{"formula": "tetragonal HfGeO4", "sg": "I41/a, #88", "xc": "r2SCAN", "16 component of the elastic stiffness tensor in Voigt notation [GPa]": 24.7}
{"formula": "monoclinic Ca3Zn4In2", "sg": "C2/m, #12", "xc": "r2SCAN", "44 component of the elastic stiffness tensor in Voigt notation [GPa]": 37.9, "55 component of the elastic stiffness tensor in Voigt notation [GPa]": 26.2, "66 component of the elastic stiffness tensor in Voigt notation [GPa]": 37.1, "15 component of the elastic stiffness tensor in Voigt notation [GPa]": -17.5, "25 component of the elastic stiffness tensor in Voigt notation [GPa]": 1.1, "35 component of the elastic stiffness tensor in Voigt notation [GPa]": -14.3}
{"formula": "monoclinic CdZn2S3", "sg": "Cc, #9", "xc": "r2SCAN", "44 component of the elastic stiffness tensor in Voigt notation [GPa]": 24.7, "55 component of the elastic stiffness tensor in Voigt notation [GPa]": 23.7, "66 component of the elastic stiffness tensor in Voigt notation [GPa]": 31.9, "15 component of the elastic stiffness tensor in Voigt notation [GPa]": 11.5, "25 component of the elastic stiffness tensor in Voigt notation [GPa]": -10.5, "35 component of the elastic stiffness tensor in Voigt notation [GPa]": 0.3}
{"formula": "Cd2(SO4)(OH)2", "sg": "C2/c", "xc": "r2SCAN", "44 component of the elastic stiffness tensor in Voigt notation [GPa]": 29.9, "55 component of the elastic stiffness tensor in Voigt notation [GPa]": 24.6, "66 component of the elastic stiffness tensor in Voigt notation [GPa]": 24.4, "15 component of the elastic stiffness tensor in Voigt notation [GPa]": 7.3, "25 component of the elastic stiffness tensor in Voigt notation [GPa]": -3.9, "35 component of the elastic stiffness tensor in Voigt notation [GPa]": 13.1}
{"formula": "orthorhombic V3BO6", "sg": "Pnma, #62", "xc": "r2SCAN+U", "11 component of the elastic stiffness tensor in Voigt notation [GPa]": 303, "12 component of the elastic stiffness tensor in Voigt notation [GPa]": 136, "13 component of the elastic stiffness tensor in Voigt notation [GPa]": 134, "22 component of the elastic stiffness tensor in Voigt notation [GPa]": 340, "23 component of the elastic stiffness tensor in Voigt notation [GPa]": 143, "33 component of the elastic stiffness tensor in Voigt notation [GPa]": 323}
{"formula": "rhombohedral CoTi3Se6", "sg": "R-3, #148", "xc": "r2SCAN", "15 component of the elastic stiffness tensor in Voigt notation [GPa]": -7.4}
{"formula": "orthorhombic BaLaAu2", "sg": "Pmn21, #31", "xc": "r2SCAN", "11 component of the elastic stiffness tensor in Voigt notation [GPa]": 71.1, "12 component of the elastic stiffness tensor in Voigt notation [GPa]": 38.0, "13 component of the elastic stiffness tensor in Voigt notation [GPa]": 41.6, "22 component of the elastic stiffness tensor in Voigt notation [GPa]": 64.6, "23 component of the elastic stiffness tensor in Voigt notation [GPa]": 36.2, "33 component of the elastic stiffness tensor in Voigt notation [GPa]": 70.6}
{"formula": "monoclinic PtIrSe4", "sg": "P2/m, #10", "xc": "r2SCAN+rVV10", "11 component of the elastic stiffness tensor in Voigt notation [GPa]": 68.0, "12 component of the elastic stiffness tensor in Voigt notation [GPa]": 35.0, "13 component of the elastic stiffness tensor in Voigt notation [GPa]": 34.7, "22 component of the elastic stiffness tensor in Voigt notation [GPa]": 187, "23 component of the elastic stiffness tensor in Voigt notation [GPa]": 70.0, "33 component of the elastic stiffness tensor in Voigt notation [GPa]": 187}
{"formula": "triclinic Yb2Zn(SO4)2(TeO3)2", "sg": "P-1, #2", "xc": "r2SCAN", "11 component of the elastic stiffness tensor in Voigt notation [GPa]": 135, "12 component of the elastic stiffness tensor in Voigt notation [GPa]": 28.1, "13 component of the elastic stiffness tensor in Voigt notation [GPa]": 36.4, "22 component of the elastic stiffness tensor in Voigt notation [GPa]": 72.8, "23 component of the elastic stiffness tensor in Voigt notation [GPa]": 23.3, "33 component of the elastic stiffness tensor in Voigt notation [GPa]": 57.5}
{"formula": "cubic WFeSn", "sg": "F-43m, #216", "xc": "r2SCAN", "11 component of the elastic stiffness tensor in Voigt notation [GPa]": 365, "12 component of the elastic stiffness tensor in Voigt notation [GPa]": 122, "44 component of the elastic stiffness tensor in Voigt notation [GPa]": 66.0}
{"formula": "orthorhombic La4Pd3Al", "sg": "Pmm2, #25", "xc": "r2SCAN", "44 component of the elastic stiffness tensor in Voigt notation [GPa]": 21.0, "55 component of the elastic stiffness tensor in Voigt notation [GPa]": 9.0, "66 component of the elastic stiffness tensor in Voigt notation [GPa]": 23.3}
{"formula": "Ca2ZnSn", "sg": "P21/m", "xc": "r2SCAN", "44 component of the elastic stiffness tensor in Voigt notation [GPa]": 40.8, "55 component of the elastic stiffness tensor in Voigt notation [GPa]": 23.6, "66 component of the elastic stiffness tensor in Voigt notation [GPa]": 39.6, "15 component of the elastic stiffness tensor in Voigt notation [GPa]": 6.3, "25 component of the elastic stiffness tensor in Voigt notation [GPa]": -1.4, "35 component of the elastic stiffness tensor in Voigt notation [GPa]": 4.3}